formula & symmetry & functional & remark & mean distance from the Ga site to its first shell of neighbours [Å] \\
\hline
Au2Ag3In5Ga2 & Cm & DFT (PBEsol) & - & 3.085 \\
Ga2NP & R3m & DFT (PBEsol) & doubtful: the result may have an error that comes from the set-up or the analysis & 2.063 \\